Calculated properties

optB88-vdW//rev-vdW-DF2 gives cleavage of chlorine from surface-bound SiClI2, with SiI2 and Cl both staying adsorbed, on tetragonal MoSi2(112) terminated by silicon (remark: the same calculation in rev-vdW-DF2 missed its lab check; the saddle is mainly another motion than the bond's breaking) an intrinsic activation energy of the surface step, from the adsorbed reactant of 0.20 eV.
RPBE//rev-vdW-DF2 gives the bond-breaking step that turns adsorbed ScCl3 into adsorbed ScCl2 plus chlorine adatom on Al/Sc-terminated Al3Sc(111) an intrinsic activation energy of the surface step, from the adsorbed reactant of 0.70 eV and a saddle-point energy with respect to the gaseous reactant of -1.12 eV.
optB88-vdW//rev-vdW-DF2 predicts that the elementary step CH3C* + * → CH2C* + H* on CoSi2(111) with Si termination (remark: the same calculation in rev-vdW-DF2 missed its lab check) has an intrinsic activation energy of the surface step, from the adsorbed reactant of 0.93 eV.
optB88-vdW//rev-vdW-DF2 predicts that the reaction W((CH3)3CN)2* → W((CH3)3CN)* + (CH3)3CN* on Si-terminated tetragonal WSi2(112) (remark: the same calculation in rev-vdW-DF2 missed its lab check; a much lower path may exist) has an intrinsic activation energy of the surface step, from the adsorbed reactant of 1.78 eV.